Simulation summary

According to HSE06 on r2SCAN geometries, an O atom (bonded to 1 In, 1 Ga and 2 Zn at 1.83 to 2.23 Å) in InGaZnO<sub>4</sub> in the amorphous state (sample 8, generated by quenching, no defect introduced) (remark: such values missed their lab check; a learned potential made the glass) has a C_Q (e²qQ/h) of ¹⁷O of 3.22 MHz.